one Pd adatom on free-standing 1L 1H-MoS2 with one substitutional Re (Re_Mo), at the transition state for passing through by r2SCAN+rVV10 -> shortest Pd-Mo distance 2.56 Å, deformation energy of the sheet 6.65 eV